Calculated properties

DFT (r2SCAN) run on monoclinic YSb3Te6 [P2_1/m, monoclinic] finished: calculated direct band gap = 0.57 eV
DD-RSH-CAM with spin-orbit coupling run on monoclinic Sr3TeO6 [P2_1/c, monoclinic] finished: calculated E_gap = 7.02 eV